{"formula": "polar orthorhombic (Pca21) HfO2 with Sc on 12.5% of the cation sites and W on 6.25% of the cation sites", "case": "stress-free, one quasi-random Hf26Sc4W2O64 cell", "xc": "LDA", "mean static k value at fixed strain": 22.6, "static relative permittivity εr along the long axis a at constant strain": 19.9, "low-frequency dielectric constant along [010], clamped cell": 25.2, "ε33^S (static, polar axis c)": 22.8}
{"formula": "t-phase HfO2 (space group P42/nmc) with 12.5 cation% Sc and 6.25 cation% Mo", "case": "fully relaxed Hf26Sc4Mo2O64 supercell, one special quasi-random structure", "xc": "LDA", "remark": "the same calculation in r2SCAN+rVV10 missed its lab check; the tetragonal cell is distorted, and is tetragonal only on average", "mean static k value at fixed strain": 31.6, "smallest principal value of εr^S (static)": 22.9, "middle principal static relative permittivity at fixed strain": 32.0, "largest principal static dielectric constant at fixed strain": 39.8}
{"formula": "perovskite BaTiO3 with 1 In for Ti and 1 interstitial H in 8 formula units", "case": "lowest arrangement found, stress-free, space group P1, pseudocubic axes a ≤ b ≤ c, single domain at 0 K and fixed strain", "xc": "PBEsol", "remark": "the same calculation in r2SCAN+rVV10 missed its lab check; functionals disagree over twofold along one direction; the cell is polar, so this may be a frozen ferroelectric's response", "average total (electronic + ionic) dielectric constant": 44.6, "εa(0)": 65.1, "static dielectric constant along b": 41.9, "static permittivity εc": 26.8}
{"formula": "perovskite cell of 8 BaTiO3 units with co-substitution of 1 Ba by Bi and 1 Ti by Sc", "case": "single SQS realization, relaxed to zero stress then held at constant strain, R3m symmetry, a ≤ b ≤ c in the pseudocubic frame, monodomain state at 0 K", "xc": "PBEsol", "remark": "the same calculation in r2SCAN+rVV10 missed its lab check; the cell is polar, so this may be a frozen ferroelectric's response", "average total (electronic + ionic) dielectric constant": 50.6, "εa(0)": 50.6, "static dielectric constant along b": 50.6, "static permittivity εc": 50.6}
{"formula": "P21/c monoclinic ZrO2 with cation-site Al (3.12%) and anion-site Cl (1.56%)", "case": "fully relaxed Zr31AlO63Cl supercell, one special quasi-random structure", "xc": "PBEsol", "mean static k value at fixed strain": 20.4, "smallest principal value of εr^S (static)": 17.0, "middle principal static relative permittivity at fixed strain": 21.3, "largest principal static dielectric constant at fixed strain": 23.0}
{"formula": "tetragonal (P42/nmc) Hf0.5Zr0.5O2 with La on 12.5% of the cation sites, Ti on 6.25% of the cation sites and compensating vacancies on 3.12% of the O sites", "case": "stress-free, one quasi-random Hf13Zr13La4Ti2O62 cell", "xc": "LDA", "remark": "the same calculation in r2SCAN+rVV10 missed its lab check; the tetragonal cell is distorted, and is tetragonal only on average", "mean static k value at fixed strain": 29.1, "smallest principal value of εr^S (static)": 25.1, "middle principal static relative permittivity at fixed strain": 27.9, "largest principal static dielectric constant at fixed strain": 34.3}
{"formula": "yttrium-doped tetragonal HfO2 (space group P42/nmc) with Y on 12.5% of its cation sites and compensating vacancies on 3.12% of its O sites", "case": "epitaxially strained to the (001) plane of the polar phase at +2% biaxial strain, in its own lowest-energy orientation, single Hf28Y4O62 SQS", "xc": "PBEsol", "remark": "the same calculation in r2SCAN+rVV10 missed its lab check; the tetragonal cell is distorted, and is tetragonal only on average", "mean static k value at fixed strain": 23.5, "out-of-plane static permittivity at fixed strain, fourfold axis in plane": 24.6, "smallest principal value of εr^S (static)": 19.2, "middle principal static relative permittivity at fixed strain": 24.1, "largest principal static dielectric constant at fixed strain": 27.2}
{"formula": "a (111) superlattice of perovskite BaTiO3 and BaSnO3", "case": "1 and 1 cation planes in turn, stress-free, space group Fm-3m, pseudocubic axes a ≤ b ≤ c, single domain at 0 K and fixed strain", "xc": "r2SCAN+rVV10 with PBEsol's Born charges and ε∞", "remark": "this method missed its lab check", "average total (electronic + ionic) dielectric constant": 29.0, "ε⊥(ω = 0) normal to the layers": 29.0, "εa(0)": 29.0, "static dielectric constant along b": 29.0, "static permittivity εc": 29.0}
{"formula": "polar orthorhombic (Pca21) ZrO2 with Y on 3.12% of the cation sites and Cl on 1.56% of the anion sites", "case": "stress-free, one quasi-random Zr31YO63Cl cell", "xc": "HSE06", "mean static k value at fixed strain": 25.0, "static relative permittivity εr along the long axis a at constant strain": 21.3, "low-frequency dielectric constant along [010], clamped cell": 27.0, "ε33^S (static, polar axis c)": 26.9}
{"formula": "tetragonal (P42/nmc) HfO2 with Sr on 6.25% of the cation sites and W on 6.25% of the cation sites", "case": "stress-free, one quasi-random Hf28Sr2W2O64 cell", "xc": "r2SCAN+rVV10", "remark": "this method missed its lab check; the tetragonal cell is distorted, and is tetragonal only on average", "mean static k value at fixed strain": 27.7, "smallest principal value of εr^S (static)": 24.1, "middle principal static relative permittivity at fixed strain": 27.6, "largest principal static dielectric constant at fixed strain": 31.4}
{"formula": "t-phase HfO2 (space group P42/nmc) with 6.25 cation% Ba and 12.5 cation% Ta", "case": "fully relaxed Hf26Ta4Ba2O64 supercell, one special quasi-random structure", "xc": "HSE06", "remark": "the same calculation in r2SCAN+rVV10 missed its lab check; the tetragonal cell is distorted, and is tetragonal only on average", "mean static k value at fixed strain": 31.8, "smallest principal value of εr^S (static)": 24.5, "middle principal static relative permittivity at fixed strain": 34.1, "largest principal static dielectric constant at fixed strain": 36.8}
{"formula": "perovskite cell of 8 SrZrO3 units with co-substitution of 1 Zr by Al and 1 O by F", "case": "lowest-energy configuration found, zero stress, space group P1, pseudocubic axes a ≤ b ≤ c, single-domain response at 0 K and constant strain", "xc": "r2SCAN+rVV10 with PBEsol's Born charges and ε∞", "remark": "this method missed its lab check; the cell is polar, so this may be a frozen ferroelectric's response", "average total (electronic + ionic) dielectric constant": 33.4, "εa(0)": 32.3, "static dielectric constant along b": 31.3, "static permittivity εc": 36.6}
{"formula": "polar orthorhombic HfO2 whose cation sites are 12.5% Y and 6.25% Ge, with 3.12% of the O sites vacant to compensate", "case": "fully relaxed Hf26Y4Ge2O62 supercell, one special quasi-random structure", "xc": "HSE06", "mean static k value at fixed strain": 22.4, "static relative permittivity εr along the long axis a at constant strain": 18.8, "low-frequency dielectric constant along [010], clamped cell": 22.7, "ε33^S (static, polar axis c)": 25.6}
{"formula": "Pca2₁ Hf0.5Zr0.5O2 with 6.25% Tm on cation sites, compensated by vacancies on 1.56% of O sites", "case": "fully relaxed Hf15Zr15Tm2O63 supercell, one special quasi-random structure", "xc": "LDA", "mean static k value at fixed strain": 22.7, "static relative permittivity εr along the long axis a at constant strain": 19.8, "low-frequency dielectric constant along [010], clamped cell": 24.2, "ε33^S (static, polar axis c)": 23.9}
{"formula": "tetragonal (P42/nmc) Hf0.5Zr0.5O2 with Ge on 3.12% of the cation sites and Ce on 3.12% of the cation sites", "case": "stress-free, one quasi-random Hf15Zr15GeCeO64 cell", "xc": "PBEsol", "remark": "the same calculation in r2SCAN+rVV10 missed its lab check; functionals disagree widely", "mean static k value at fixed strain": 51.1, "smallest principal value of εr^S (static)": 21.0, "middle principal static relative permittivity at fixed strain": 65.1, "largest principal static dielectric constant at fixed strain": 67.1}
{"formula": "o-HfO2 (Pca21) with 6.25 cation % La filled layer by layer into adjacent cation planes stacked along [001] and compensating vacancies at 1.56% of the O positions", "case": "fully relaxed Hf30La2O63 supercell", "xc": "LDA", "mean static k value at fixed strain": 22.0, "static relative permittivity εr along the long axis a at constant strain": 19.9, "low-frequency dielectric constant along [010], clamped cell": 23.5, "ε33^S (static, polar axis c)": 22.5}